DFT results

According to transition-state theory on ωB97M(2)//PBE0-D3(BJ), the gas-phase reaction InH2(OiPr) → InH3 + Me2CO (remark: not checked against measurements) has a log10 of the high-pressure-limit rate constant in s⁻¹ at 200 °C of 1.5, a log10 of the high-pressure-limit rate constant in s⁻¹ at 300 °C of 3.5 and a log10 of the high-pressure-limit rate constant in s⁻¹ at 400 °C of 4.9.
At the HSE level, Ag at the Si position in zinc-blende Si0.5Ge0.5 (ordered alloy, ground-state structure in each charge state) (remark: the spin is unsure; not checked against measurements) shows a formation energy change ΔE_form at the VBM for defect charge +1 and a -1.5% hydrostatic change in cell volume of 64 meV, a formation energy change ΔE_form at the VBM for defect charge +1 and a +1.5% hydrostatic change in cell volume of -64 meV, an E_form(ε = -1%) − E_form(ε = 0), uniaxial σ ∥ [110], q = +1, E_F = E_V, lowest-energy orientation of 35 meV and an E_form(ε = +1%) − E_form(ε = 0), uniaxial σ ∥ [110], q = +1, E_F = E_V, lowest-energy orientation of -15 meV.
At the RPBE on r2SCAN geometries level, vacancy-mediated migration of Mo in tungsten carbide (space group P-6m2, #187) (W-site species + V_W pair, chemical-potential range cut off by elemental precipitation or spontaneous vacancies, stability against other compounds not imposed) (remark: the same calculation in r2SCAN missed its lab check; diffusion in real samples may be far faster) shows a Q with thermal equilibrium vacancies (W-rich limit) of 9.85 eV and a Q with thermal equilibrium vacancies (C-rich limit) of 9.45 eV.
At the r²SCAN level, B impurity at the hcp-Ru Σ13(31-40)[0001] STGB (one Ru atom replaced by solute per 0.83 nm² of GB, 0.6 Å from the boundary plane) (remark: this method missed its lab check) shows an energy change on moving the solute from an interstitial site in bulk Ru to the segregation site of -1.23 eV.
According to ωB97M-V//ωB97X-D3(BJ), gas-phase bond cleavage in WOCl4⁻ yielding WCl4 + O⁻ (remark: not checked against measurements; unsure, as CCSD(T) disagrees) has an E_diss at 0 K of 8.20 eV.
At the r²SCAN level, an O atom (bonded to 2 In, 1 Ga and 1 Zn; 3.30 Å from the defect) at an O vacancy holding one H (charge +1; as H on metal; the missing O was bonded to 3 In; nearest metals In at 2.0 Å, In at 2.2 Å, In at 2.2 Å, Ga at 3.0 Å and Zn at 3.1 Å) in amorphous In-Ga-Zn oxide (In:Ga:Zn = 4:2:3) (remark: not checked against measurements; a learned potential made the glass; without the cell's charged background, about 0.2 eV higher per unit of positive charge; with the core hole its sign may differ) shows an O 1s BE shift (initial state only) vs. mean O BE of the defect-free film of 0.03 eV and a defect-induced initial-state shift in the O 1s binding energy of the same atom of 0.14 eV.
According to HSE06 on r2SCAN geometries, an O atom (bonded to 1 In, 2 Ga and 1 Zn; 2.49 Å from the defect) at an O vacancy holding one H (charge +1; as H on metal; the missing O was bonded to 1 In and 2 Ga; nearest metals Ga at 1.8 Å, In at 2.2 Å, Ga at 2.9 Å, Ga at 3.4 Å and Ga at 3.6 Å) in amorphous indium gallium zinc oxide with an atomic ratio of In:Ga:Zn = 2:3:1 (remark: such values missed their lab check; a learned potential made the glass; includes a lasting rearrangement of the glass) has an electric quadrupole coupling constant C_Q of the O-17 nucleus of 2.84 MHz.
At the HSE06 ΔSCF on r2SCAN+rVV10 geometries level, a C atom (in a molecule with no bond to the surface; bonded to 2 H, O and C) of intact adsorbed EtOH on hydroxylated α-Al2O3(0001) termination with 15.3 μ-OH/nm² (coverage = 0.73/nm2) (remark: not checked against measurements) shows a core-level C 1s binding-energy shift (relative to C bonded to 2 H, O and C in gaseous EtOH) of -1.13 eV.
At the harmonic transition-state theory on RPBE//rev-vdW-DF2 level, the splitting of surface-bound SiHOCH(CH2N(CH3)2)(CH3) into surface-bound SiOCH(CH2N(CH3)2)(CH3) and one hydrogen adatom on the (111) face of copper (remark: a lower path, on which other bonds change too, may exist) shows a 200 °C forward rate constant, log10(k/s⁻¹) of 8.6, a 300 °C forward rate constant, log10(k/s⁻¹) of 9.4, a 400 °C forward rate constant, log10(k/s⁻¹) of 10.0 and a common logarithm of the rate constant of the back reaction in s⁻¹ per site, at 300 °C and unit coverages of 10.3.
According to r2SCAN+rVV10, monoclinic (P21/c) ZrO2 with Dy on 12.5% of the cation sites and compensating vacancies on 3.12% of the O sites (stress-free, one quasi-random Zr28Dy4O62 cell) has a one third of the trace of the static dielectric tensor at fixed strain of 19.4, a lowest principal static κ at fixed strain of 16.6, an intermediate principal low-frequency dielectric constant at constant strain, ionic plus electronic of 20.0 and a largest principal static dielectric constant at fixed strain of 21.6.
According to LAK on r2SCAN geometries, an H atom (of a hydroxyl; nearest O at 0.995 and 1.69 Å; its O has Ga at 1.96 Å (which has 5 O), In at 2.15 Å (6 O)) at interstitial H (charge +1; as a hydroxyl; nearest metals Ga at 2.4 Å, Ga at 2.5 Å, In at 2.5 Å, Ga at 2.8 Å and Ga at 2.9 Å) in amorphous InGaO_x (In/Ga = 1/5) (remark: such values missed their lab check, which had only other elements; a learned potential made the glass) has a nuclear quadrupole coupling constant C_Q of ²H of 0.198 MHz and a quadrupolar asymmetry of 0.12.
According to HSE06 on r2SCAN geometries, an O atom (bonded to 1 In and 2 Ga; 3.75 Å from the defect) at an O vacancy holding one H (charge -1; as H on metal; the missing O was bonded to 3 In and 1 Ga; nearest metals In at 1.6 Å, In at 1.8 Å, In at 2.2 Å, Zn at 3.5 Å and Ga at 3.6 Å) in amorphous InGaZnO4 (remark: such values missed their lab check; a learned potential made the glass; metals trap two of the electrons, and in HSE06 such forms are almost never as stable as charge +1) has an electric quadrupole coupling constant C_Q of the O-17 nucleus of 5.68 MHz.
At the RPBE on r2SCAN geometries level, Ti vacancy hopping in dititanium nitride (space group P42/mnm, #136) (host-atom diffusion) (remark: not checked against measurements; activation energies built on it missed their lab check) shows a 3D migration barrier of 2.24 eV.
At the DD-r2SCAN level, Ir at the Si position in β-silicon nitride (total magnetic moment 1 μB for q = -4 and 0 μB for q = -5) (remark: an unsure charge correction; such barriers missed their lab check, and real ones can be far lower) shows an electron capture barrier E_b (classical, CCD, initial charge state q = -4) of 0.00 eV and a Marcus barrier for conduction-band electron capture by the -4 charge state of 0.00 eV.
According to r2SCAN-D4//ωB97X-D3(BJ), the gas-phase ligand exchange Pt(MeCp)(CH3)3 + AlH3 → PtH(MeCp)(CH3)2 + AlH2(CH3) (remark: not checked against measurements) has a reaction enthalpy ΔH_r (298 K) of -59.6 kJ/mol.
At the PBEsol ΔSCF on r2SCAN+rVV10 geometries level, a surface O atom (bonded to 3 La, and to Si of the adsorbate; 0.5 Å above the adsorbate-free surface's top heavy atom) beside the adsorbed product of the step SiMe3(NMe2) → SiMe3* + NMe2* on bare hexagonal La2O3(0001) surface (coverage = 0.83/nm2) (remark: its lab check passed, but had no case like this; the substrate's O line converged slowly; the product may have lower forms; a little less sure, as it converged slowly) shows an O 1s binding energy shift relative to the substrate peak of 1.82 eV.